DFT results

| Compound | Symmetry | System | Method | Remark | Result |
|---|---|---|---|---|---|
| wurtzite GaN | P63mc | interstitial Ir, charge +3 | r2SCAN meta-GGA | - | Bader charge of N (mean over 6 atoms 2.2 Å from the defect's centre) -1.51 e; Bader charge of Ga (mean over 3 atoms 2.3 Å from the defect's centre) 1.58 e; Bader charge of Ga (mean over 3 atoms 2.8 Å from the defect's centre) 1.62 e; Bader charge of Ga (mean over 3 atoms 3.8 Å from the defect's centre) 1.62 e |
| perovskite BaTiO3 where K substitutes for 2 Ba and Nb substitutes for 2 Ti, per 8 formula units | - | stress-free monoclinic Cm structure, one SQS configuration | HSE06 on r²SCAN+rVV10 geometries | not checked against measurements | theoretical band gap 3.44 eV |
| amorphous In-Ga-Zn oxide (In:Ga:Zn = 3:1:1) | - | O atom (bonded to 3 In and 1 Ga; 2.77 Å from the defect) at interstitial H (charge -1; as H on metal; nearest metals Zn at 1.6 Å, In at 2.3 Å, In at 2.6 Å, Zn at 3.7 Å and Ga at 3.7 Å) | r2SCAN meta-GGA | such values missed their lab check; a learned potential made the glass; usually not the lowest form at this charge; includes a lasting rearrangement of the glass | quadrupole coupling C_Q of ¹⁷O -1.72 MHz; field-gradient asymmetry η 0.14 |
| fluorinated monoclinic HfO2(-111), with 18.3 F per nm² | - | reaction Hf* + 4 F* + HNMe2(g) → Hf vacancy + HfF3(NMe2)(g) + HF(g) at a top Hf atom (originally bonded to 6 F; already out on the surface, 6.3 Å from its lattice site), in a rebuilt form of the surface, 1.31 nm² cell | rev-vdW-DF2//r²SCAN+rVV10 | r2SCAN+rVV10 missed its lab check on which materials etch; the surface has many rebuilt forms, and lower ones may exist; the surface is metastable, as it has a lower form | overall reaction energy per atom removed 3.07 eV |
| copper substituting for indium near the interface of amorphous HfO2 on amorphous In3GaZn2O8 | - | 0.6 Å from interface 2 in a-In3GaZn2O8, coordinated by 6 O | r2SCAN meta-GGA | one site in one model; includes a wider rearrangement of the stack; involves a charge at which the stack's own anions bond to each other; not converged with the cell's size; a broken-symmetry spin state | effective correlation energy U (charge +1) -0.94 eV |
| the reaction Mo(CH2CHCH2)Cp(CO)2* → MoCp(CO)2* + CH2CHCH2* on Mo(321) precovered with 6.6 CO per nm² | - | 1.67 nm² cell | rev-vdW-DF2 | this method missed its lab check on clean surfaces' barriers; an adsorbate's ring lies on the surface, and has nearly left its metal; the barrier may be far too high, as the path may not begin at the reactant's lowest pose; the saddle is mainly another motion than the bond's breaking | activation barrier from the adsorbed reactant 0.66 eV |
| aqueous-phase silicon–nitrogen bond scission by H3PO4 with H3O⁺ participation in silicon oxynitride modeled as the Si(OSiH3)3-NHSiH3 cluster | - | 3 more waters included explicitly, 1 mol dm⁻³ etchant with its components already associated, proceeds associatively | PBE0-D3(BJ)/SMD//B3LYP-D4 | this method missed its lab check | Gibbs energy of the reactant complex relative to the separated reactants (25 °C) 28.4 kJ/mol; Gibbs energy of the first transition state relative to the separated reactants (Si-O forms, 25 °C) 43.7 kJ/mol; Gibbs energy of the intermediate relative to the separated reactants (adduct, 25 °C) 11.6 kJ/mol; Gibbs energy of the second transition state relative to the separated reactants (Si-N breaks, 25 °C) 24.7 kJ/mol; Gibbs energy of the product complex relative to the separated reactants (25 °C) -38.6 kJ/mol |
| diffusion of the pair of substitutional S and a vacancy on Si sites along the Σ3 (111)[1-10] symmetric tilt grain boundary in fluorite NiSi2 | - | - | DFT (PBEsol) | not checked against measurements | migration barrier (along [1-10]) 1.68 eV; migration barrier (along [11-2]) 1.68 eV; migration barrier in the easiest direction minus the bulk's 0.28 eV; migration barrier in the easiest direction minus the bulk's, plus the segregation energy 0.16 eV |
| hydroxylated m-HfO2(-111) surface (OH coverage: 2.3 nm⁻² terminal, 2.3 nm⁻² bridging) | - | band of the Si-H stretch of SiH bonded to Hf and two O (one mode per cell) at the reacting site after the step O-H* + SiH3(NSi2H6) → O-SiH3* + disilazane, 1.3 nm² per periodic cell | DFT (PBEsol) | such values missed their lab check in r2SCAN+rVV10; the product may have lower forms | harmonic wavenumber 2124 cm-1 |
| amorphous In-Ga-Zn-O (In:Ga:Zn = 5:1:3) | - | metal with a share of the trapped electrons at interstitial H (charge -1; with two electrons trapped on metals) | HSE06 ΔSCF on r²SCAN geometries | not checked against measurements; a learned potential made the glass; without the cell's charged background, about 0.2 eV higher per unit of positive charge; most sites may ionize in a larger cell; some sites aren't minima in HSE06; most sites include a lasting rearrangement of the glass; most sites are probably less stable than at charge +1 | core-level In 3d binding-energy shift (relative to its element's mean in the defect-free film, mean over 32 sites where that is In) -0.53 eV; core-level In 3d binding-energy shift (relative to its element's mean in the defect-free film, lowest of 32 sites where that is In) -1.14 eV; core-level In 3d binding-energy shift (relative to its element's mean in the defect-free film, highest of 32 sites where that is In) 0.03 eV; core-level In 3d binding-energy shift (relative to its element's mean in the defect-free film, mean over the 8 sites where it's bonded to 3 O) -0.43 eV; core-level In 3d binding-energy shift (relative to its element's mean in the defect-free film, mean over the 17 sites where it's bonded to 4 O) -0.59 eV; core-level In 3d binding-energy shift (relative to its element's mean in the defect-free film, mean over the 7 sites where it's bonded to 5 O) -0.49 eV |
| substitutional Al on the Si sublattice at the (211) twin boundary in C11b MoSi2 | - | substituted for the most compressed Si atom, one solute atom per 0.85 nm² of grain boundary | r2SCAN meta-GGA | not checked against measurements | segregation energy from a substitutional site in bulk MoSi2 (negative if bound) 0.28 eV |
| cyclo[C(CH2CH3)(SiH3)CHCHCHCH](ad) → C2H5C5H4(ad) + SiH3(ad) on CoSi2(110) (Co/Si termination) | - | - | r²SCAN+rVV10//rev-vdW-DF2 | not checked against measurements | reaction energy (each species adsorbed separately) -0.72 eV |
| bare, unpassivated (110) GaAs | - | N atom (in N2, which has no bond to the surface; bonded to N; one of 2 alike) of reacted N2O (split into N2 (with no bond to the surface) and O (on Ga)), coverage 0.74 × 10¹⁴ cm⁻² | PBEsol ΔSCF on r²SCAN+rVV10 geometries | its lab check passed, but had no case like this; other products may be lower; less sure, as electrons probably drifted into a level that the hole pulls down; a charge-transfer final state, so the main line may lie higher | core-level N 1s binding energy (from the vacuum level of the adsorbate-free surface, calibrated to one measured line) 405.99 eV |
| extra Ge atom in organosilicate glass (SiCOH) with one methyl group to three Si | - | net charge 0, mean of the cells | DD-PBE0 on r²SCAN geometries | not checked against measurements; the glass is a bond-switching model | barrier to migrate 10 Å from its lowest site 3.00 eV |
| Si (001) (2×1 phase, H-capped elsewhere) | - | gain peak (mostly the antisymmetric Ge-H stretch of GeH3 bonded to Ge) in the infrared difference spectrum (after less before, reacting groups only, field normal to the surface, 20 cm-1 line width) of the step Ge2H6(g) → Ge2H5* + H* (at the two atoms of one dimer (bare Si and bare Si)), 2.4 nm² per periodic cell | r²SCAN+rVV10 | the product may have lower forms | harmonic wavenumber 2148 cm-1 |
| indium antimonide-I | - | interstitial Co atom (Co_i) | r²SCAN+rVV10 | - | Bader charge of the Co atom (defect charge +1) 0.21 e |